First-principles data

RbNb4HO5 in P4/mmm by r2SCAN meta-GGA => transport spin polarization (negative if minority spins dominate) 0.00 %, ħω_p (minimum over directions) 0.88 eV, max. eigenvalue of the ωp tensor 3.17 eV, resistivity × mean free path (ρλ) 34.6 10⁻¹⁶ Ω m², resistivity × electron MFP, best axis 24.1 10⁻¹⁶ Ω m², resistivity times electron mean free path along the axis where the product is largest 260.0 10⁻¹⁶ Ω m²
ScWC2 in R-3m by r2SCAN meta-GGA => shear modulus of elasticity 196 GPa, elastic modulus (E) 474 GPa
SrLa2Te4(213) slab in I-42d by r²SCAN+rVV10 => surface energy σ 0.68 J/m2
SrPrCo4P4 in P4/mmm by r2SCAN meta-GGA => mass density 6.10 g/cc, energy above the lowest-energy combination of other phases 6 meV/atom, density of states at the Fermi level 0.50 per eV per atom
Mn6RuRh(110) slab in P4/mmm by r2SCAN meta-GGA => surface energy σ 2.06 J/m2
Sr4PdO6 in R-3c by r²SCAN's bands fitted to HSE06's (with spin-orbit coupling) => energy gap Eg of the band structure used, at the HSE06+SOC level 3.32 eV
La6FeTl2 in C2/m, (20-1) surface, no spin by r²SCAN+rVV10 => vacuum work function 2.93 eV
LaCo2B2 in I4/mmm by r²SCAN, from the optical spectrum => free-carrier plasma frequency ωp 3.83 eV
CoBe2(111) slab in Fd-3m by r2SCAN meta-GGA => surface energy σ 2.62 J/m2
BaSeF in C2/m by r2SCAN meta-GGA => mass density 5.28 g/cc, energy above the lowest-energy combination of other phases -5 meV/atom, crystal binding energy relative to isolated atoms 4.73 eV per atom
Y11Ge10 in I4/mmm by r2SCAN meta-GGA => magnetization M 0.00 μ_B/atom
TiMoN2 in P63/mmc, temperature: 300, mass of: N, mass: 48.0 by Boltzmann equation in r²SCAN, with N's mass set to 48 (remark: without scattering by electrons; metallic, and in good metals electrons carry most of the heat; the lattice part leaves out scattering by electrons, so may be too high) => b-direction κph at 300 K from the Peierls–Boltzmann equation at the r²SCAN level, with one element assigned a different atomic mass 61.34 W m-1 K-1, phonon thermal conductivity in the c direction at 300 K from the BTE with r2SCAN force constants and one element assigned a different mass 28.69 W m-1 K-1